Simulation summary

According to r2SCAN+rVV10, SnGeSiS6 (P1) has an E_f of -0.55 eV atom⁻¹.
At the r2SCAN+U level, Cu1 Ni1 O3 Zn1 (P-1) shows an E_f of -1.20 eV atom⁻¹.
At the r2SCAN+rVV10 level, Hf3Te5 (C2/c) shows an E_f of -0.94 eV atom⁻¹.
According to r2SCAN+U, Bi12NiO20 (C2) has an E_f of -1.29 eV atom⁻¹.